First-principles data

Task: estimate the rev-vdW-DF2 result for subsurface F interstitial in Ru/Si-terminated RuSi(110) with the CsCl structure (F adlayer at 9.6 at./nm² (7 at./cell), most weakly held atom buried at its energetically preferred site no more than 2.15 Å down, rest of the layer still on the surface) (remark: a host atom moved far off its site; metastable, as a structure with a displaced host atom lies over 1 eV lower).
Answer: vibrational frequency of F in the fixed host (lowest of three modes) 251 cm⁻¹, vibrational frequency of F in the fixed host (middle of three modes) 277 cm⁻¹ and vibrational frequency of F in the fixed host (highest of three modes) 588 cm⁻¹

Q: What does rev-vdW-DF2 give for the surface-bound F atom on a slab of CoSi(100) with Co and Si in the top layer (F areal density 1.3 nm⁻², minimum-energy site)?
A: The vibrational frequency of F in the fixed host (lowest of three modes) is 107 cm⁻¹, the vibrational frequency of F in the fixed host (middle of three modes) is 125 cm⁻¹ and the vibrational frequency of F in the fixed host (highest of three modes) is 574 cm⁻¹.